DFT results

RPBE+D4 gives Co diffusion along the coherent interface of Cu(111) with two sheets of h-BN (matched at 1:1 surface cells, rotated by 0°, BN strained by 0.7% and 0.7%) (remark: the same calculation in r2SCAN missed its lab check; an idealized interface; its electronic state is unsure; its dispersion energy is unsure) an excess energy of interstitial or interstitialcy Co over the most favorable Co state there of 1.20 eV.